Calculated properties

compound	symmetry	theory	result
K₂CuSbCl₆	#1	r2SCAN+rVV10	average Bader volume per K atom 21.8 Å3; average Bader volume per Cu atom 14.4 Å3; average Bader volume per Sb atom 19.5 Å3; average Bader volume per Cl atom 33.0 Å3
LaIr₃Sn₂	#191	r2SCAN	average Bader volume per La atom 21.8 Å3; average Bader volume per Ir atom 22.2 Å3; average Bader volume per Sn atom 16.2 Å3
Tl₂BaNbCl₈	#10	r2SCAN+rVV10	average Bader volume per Tl atom 31.5 Å3; average Bader volume per Ba atom 28.0 Å3; average Bader volume per Nb atom 12.3 Å3; average Bader volume per Cl atom 31.0 Å3
Na₂LaBiSe₄	#10	r2SCAN+rVV10	average Bader volume per Na atom 9.8 Å3; average Bader volume per La atom 21.8 Å3; average Bader volume per Bi atom 23.7 Å3; average Bader volume per Se atom 38.2 Å3
NbP₂S₈	#118	r2SCAN	average Bader volume per Nb atom 12.2 Å3; average Bader volume per P atom 10.0 Å3; average Bader volume per S atom 29.8 Å3
YAcCo₄B₄	#123	r2SCAN	average Bader volume per Y atom 13.9 Å3; average Bader volume per Ac atom 23.3 Å3; average Bader volume per Co atom 11.5 Å3; average Bader volume per B atom 11.3 Å3
La₃LuCu₂O₈	#99	r2SCAN+U	average Bader volume per La atom 17.6 Å3; average Bader volume per Lu atom 12.2 Å3; average Bader volume per Cu atom 12.0 Å3; average Bader volume per O atom 12.8 Å3
Sr₃Ce₂ZrN₆	#12	r2SCAN	average Bader volume per Sr atom 17.1 Å3; average Bader volume per Ce atom 16.8 Å3; average Bader volume per Zr atom 11.8 Å3; average Bader volume per N atom 16.3 Å3
Y₅Zn₂Te	#140	r2SCAN	average Bader volume per Y atom 20.5 Å3; average Bader volume per Zn atom 32.3 Å3; average Bader volume per Te atom 41.4 Å3
ScRhSn	#189	r2SCAN	average Bader volume per Sc atom 11.1 Å3; average Bader volume per Rh atom 22.8 Å3; average Bader volume per Sn atom 22.0 Å3
CuInGeSe4	I-4	r2SCAN+rVV10	average Bader volume per Cu atom 15.3 Å3; average Bader volume per In atom 20.8 Å3; average Bader volume per Ge atom 16.0 Å3; average Bader volume per Se atom 30.9 Å3
Nb₂RuPdSn₂	#122	r2SCAN	average Bader volume per Nb atom 16.1 Å3; average Bader volume per Ru atom 21.4 Å3; average Bader volume per Pd atom 21.5 Å3; average Bader volume per Sn atom 21.9 Å3